Calculated properties

[G0W0@r2SCAN + r2SCAN+rVV10 relaxation energies] tungstenite (WS₂) (P6₃/mmc, No. 194), nickel incorporated on the tungsten sublattice (remark: less sure for a partly filled d or f shell; a lower state may be missing; not converged with the cell's size; not checked against measurements): transition level above valence band (0/-1) = 0.63 eV
[G0W0@r2SCAN + r2SCAN relaxation energies] trigonal NbLiO₃, copper incorporated on the lithium sublattice (remark: less sure for a partly filled d or f shell; the carriers may be the host's own; a charge may not be stable; the host's gap is unsure; not converged with the cell's size; not checked against measurements): transition level above valence band (+4/+3) = 0.55 eV
[HSE06] 4H-SiC (P63mc), Mo on Si's site, on the quasi-cubic site of Si, net spin 1 μB at charge +1 and 2 μB at charge 0: transition level above valence band (+1/0) = 1.19 eV, transition level below conduction band (+1/0) = 1.95 eV
[r2SCAN+rVV10 + SOC] an adatom of Hf on free-standing monolayer 2H-WSe2 (remark: the same atoms are lower as another defect; such values missed their lab check): transition level above valence band (+1/0) = 0.79 eV, transition level below conduction band (+1/0) = 0.62 eV, transition level relative to the vacuum level (+1/0) = -4.30 eV, transition level above valence band (0/-1) = 1.66 eV, transition level below conduction band (0/-1) = -0.25 eV, transition level relative to the vacuum level (0/-1) = -3.43 eV
[r2SCAN with HSE06 band edges] sapphire (Al₂O₃), platinum incorporated on the aluminum sublattice (remark: spin-orbit coupling matters here, and is left out; less sure for a partly filled d or f shell; the host's gap may be too narrow): transition level above valence band (+1/0) = 4.18 eV, transition level below conduction band (+1/0) = 3.93 eV, transition level above valence band (0/-1) = 4.88 eV, transition level below conduction band (0/-1) = 3.23 eV
[DD-r2SCAN] monoclinic Ga₂O₃, interstitial hydrogen atom complexed with an interstitial hydrogen atom, in its lowest form at each charge (remark: the pair may not be bound; not checked against measurements): transition level above valence band (+2/0) = 4.54 eV, pressure coefficient of the transition level's height above the valence band (+2/0) = 3 meV/GPa, pressure coefficient of the transition level's depth below the conduction band (+2/0) = 42 meV/GPa
[r2SCAN with HSE06 band edges] ceria (CeO₂), magnesium incorporated on the cerium sublattice (remark: r2SCAN misplaces the host's 4f levels; the host's gap may be too narrow; the carriers probably lie mostly on the host's atoms): transition level above valence band (+1/0) = 1.19 eV, transition level below conduction band (+1/0) = 2.44 eV, transition level above valence band (0/-2) = 1.46 eV, transition level below conduction band (0/-2) = 2.17 eV
[HSE06] wurtzite CdS (P6₃mc, No. 186), interstitial nickel atom (remark: a lower state may be missing; less sure for a partly filled d or f shell; this method missed its lab check): transition level above valence band (+2/+1) = 0.43 eV, transition level below conduction band (+2/+1) = 1.79 eV
[r2SCAN] beta-Si₃N₄, niobium incorporated on the silicon sublattice, net spin 1 μB at charge -2 and 0 μB at charge -3 (remark: one charge is never the lowest (negative U); one charge would lose its carrier to a band; this method missed its lab check): transition level above valence band (-2/-3) = 5.05 eV, transition level below conduction band (-2/-3) = -0.06 eV
[r2SCAN with HSE06 band edges] ordered Sc₀.₁₂₅Al₀.₈₇₅N (Cm, No. 8), chromium incorporated on the scandium sublattice, an ordered alloy (remark: less sure for a partly filled d or f shell; a charge may not be stable; the host's gap may be too narrow; this method missed its lab check): transition level above valence band (-1/-2) = 5.16 eV, transition level below conduction band (-1/-2) = 0.19 eV
[HSE06] single Al adatom on a freestanding 1T-HfSe₂ monolayer (remark: a shallow level, mostly set by the cell's size; depends on the cell's size; such values missed their lab check): transition level above valence band (+1/0) = 1.12 eV, transition level below conduction band (+1/0) = 0.24 eV, transition level relative to the vacuum level (+1/0) = -5.02 eV
[r2SCAN] N occupying the oxygen site in amorphous 3:1:1 In-Ga-Zn oxide, at an O site originally bonded to Zn at 1.91 Å, In at 2.02 Å, In at 2.03 Å (remark: a learned potential made the glass; not checked against measurements, and a related check on crystals missed; one site in one model): transition level above valence band (+1/-1) = 0.91 eV
[r2SCAN+rVV10 with HSE06 band edges] molybdenite (MoS₂) (P6₃/mmc, No. 194), boron incorporated on the molybdenum sublattice (remark: this method missed its lab check): transition level above valence band (0/-1) = 0.43 eV, transition level below conduction band (0/-1) = 1.04 eV, transition level above valence band (-1/-2) = 1.09 eV, transition level below conduction band (-1/-2) = 0.39 eV
[DD-RSH-CAM] ordered Hf₀.₅Zr₀.₅O₂ (Cmmm, No. 65), interstitial tungsten atom (remark: a lower state may be missing; spin-orbit coupling matters here, and is left out; less sure for a partly filled d or f shell; this method missed its lab check): transition level above valence band (+2/+1) = 4.68 eV, transition level below conduction band (+2/+1) = 1.77 eV, transition level above valence band (+1/0) = 5.01 eV, transition level below conduction band (+1/0) = 1.44 eV, transition level above valence band (0/-2) = 5.65 eV, transition level below conduction band (0/-2) = 0.80 eV
[HSE06] rutile GeO2 (P42/mnm), interstitial Cr (remark: a lower state may be missing; less sure for a partly filled d or f shell; the host's gap may be too narrow; this method missed its lab check): transition level above valence band (+3/+2) = 3.09 eV, transition level below conduction band (+3/+2) = 0.71 eV
[HSE06] AlSb, cobalt incorporated on the aluminum sublattice (remark: spin-orbit coupling matters here, and is left out; may be too deep; less sure for a partly filled d or f shell; this method missed its lab check): transition level above valence band (0/-1) = 0.19 eV, transition level below conduction band (0/-1) = 1.56 eV
[HSE06] α-quartz SiO₂, sulfur incorporated on the oxygen sublattice (remark: a charge may not be stable; the carriers may be the host's own; the host's gap may be too narrow): transition level above valence band (0/-2) = 7.66 eV, transition level below conduction band (0/-2) = 0.16 eV
[DD-RSH-CAM] wurtzite AlN (P63mc), C on Al's site (remark: a charge may not be stable; this method missed its lab check): transition level above valence band (+1/0) = 4.48 eV, transition level below conduction band (+1/0) = 1.92 eV, transition level above valence band (0/-1) = 4.71 eV, transition level below conduction band (0/-1) = 1.68 eV
[r2SCAN with HSE06 band edges] polar orthorhombic ZrO₂, tantalum incorporated on the zirconium sublattice (remark: spin-orbit coupling matters here, and is left out; less sure for a partly filled d or f shell; the host's gap may be too narrow; this method missed its lab check): transition level above valence band (+1/0) = 4.64 eV, transition level below conduction band (+1/0) = 0.86 eV, transition level above valence band (0/-1) = 4.89 eV, transition level below conduction band (0/-1) = 0.61 eV
[HSE06] tetragonal perovskite TiPbO₃, chromium incorporated on the titanium sublattice (remark: less sure for a partly filled d or f shell; the host's gap is unsure; this method missed its lab check): transition level above valence band (+1/0) = 0.56 eV, transition level below conduction band (+1/0) = 2.59 eV, transition level above valence band (0/-1) = 1.03 eV, transition level below conduction band (0/-1) = 2.12 eV
[HSE06] Si, substitutional cadmium impurity, in its lowest form at each charge (remark: the spin is unsure): transition level above valence band (+1/0) = 0.20 eV, pressure coefficient of the transition level's height above the valence band (+1/0) = -6 meV/GPa, pressure coefficient of the transition level's depth below the conduction band (+1/0) = -12 meV/GPa
[r2SCAN] HfO₂ (Pca2₁, No. 29), nitrogen incorporated on the oxygen sublattice complexed with aluminum incorporated on the hafnium sublattice, in its lowest form at each charge (remark: not checked against measurements): transition level above valence band (+1/-1) = 1.52 eV, pressure coefficient of the transition level's height above the valence band (+1/-1) = -7 meV/GPa, pressure coefficient of the transition level's depth below the conduction band (+1/-1) = 18 meV/GPa
[DD-RSH-CAM] B-Nb₂O₅ (C2/c, No. 15), hydrogen incorporated on the oxygen sublattice, on the 8f site with 2 Nb neighbours at a mean 1.94 Å (remark: this method missed its lab check): transition level above valence band (+1/0) = 4.15 eV, transition level below conduction band (+1/0) = 0.82 eV
[DD-r2SCAN] GaN, rhenium incorporated on the gallium sublattice, in its lowest form at each charge (remark: not checked against measurements): transition level above valence band (+1/0) = 3.12 eV, pressure coefficient of the transition level's height above the valence band (+1/0) = 1 meV/GPa, pressure coefficient of the transition level's depth below the conduction band (+1/0) = 37 meV/GPa
[rev-vdW-DF2] single O vacancy in a freestanding SnO monolayer (remark: such values missed their lab check): transition level above valence band (-1/-2) = 2.98 eV, transition level below conduction band (-1/-2) = 0.07 eV, transition level relative to the vacuum level (-1/-2) = -2.60 eV
[DD-r2SCAN] CuAu-I ordered In₀.₅Ga₀.₅As (P4̄m2, No. 115), copper incorporated on the gallium sublattice, an ordered alloy, in its lowest form at each charge (remark: not checked against measurements): transition level above valence band (-1/-2) = 0.52 eV, pressure coefficient of the transition level's height above the valence band (-1/-2) = 8 meV/GPa, pressure coefficient of the transition level's depth below the conduction band (-1/-2) = 92 meV/GPa
[r2SCAN] bixbyite In₂O₃, osmium incorporated on the indium sublattice, in its lowest form at each charge (remark: not checked against measurements): transition level above valence band (+2/+1) = 1.57 eV, pressure coefficient of the transition level's height above the valence band (+2/+1) = -11 meV/GPa, pressure coefficient of the transition level's depth below the conduction band (+2/+1) = 45 meV/GPa
[r2SCAN] sinoite (Si₂N₂O), vacant silicon site complexed with antisite oxygen on the nitrogen sublattice, in its lowest form at each charge (remark: not checked against measurements): transition level above valence band (+1/0) = 0.57 eV, pressure coefficient of the transition level's height above the valence band (+1/0) = 2 meV/GPa, pressure coefficient of the transition level's depth below the conduction band (+1/0) = 65 meV/GPa
[r2SCAN] GaP, tungsten incorporated on the gallium sublattice, in its lowest form at each charge (remark: not checked against measurements): transition level above valence band (0/-1) = 1.20 eV, pressure coefficient of the transition level's height above the valence band (0/-1) = -8 meV/GPa, pressure coefficient of the transition level's depth below the conduction band (0/-1) = -11 meV/GPa
[HSE06] Ag on Sn's site in free-standing monolayer 1T-SnS2 (remark: the same atoms are lower as another defect; such values missed their lab check): transition level above valence band (+1/0) = 0.93 eV, transition level below conduction band (+1/0) = 1.60 eV, transition level relative to the vacuum level (+1/0) = -6.52 eV
[r2SCAN+rVV10] Cu substitutional at the Ga site of freestanding single-layer GaS (remark: such values missed their lab check): transition level above valence band (+2/+1) = -0.95 eV, transition level below conduction band (+2/+1) = 3.76 eV, transition level relative to the vacuum level (+2/+1) = -7.44 eV, transition level above valence band (+1/0) = -0.32 eV, transition level below conduction band (+1/0) = 3.12 eV, transition level relative to the vacuum level (+1/0) = -6.81 eV
[dielectric-dependent range-separated hybrid r2SCAN] an adatom of H on free-standing monolayer antimonene (buckled honeycomb) (remark: such values missed their lab check): transition level above valence band (+1/0) = 0.87 eV, transition level below conduction band (+1/0) = 1.65 eV, transition level relative to the vacuum level (+1/0) = -4.76 eV, transition level above valence band (0/-1) = 1.72 eV, transition level below conduction band (0/-1) = 0.81 eV, transition level relative to the vacuum level (0/-1) = -3.91 eV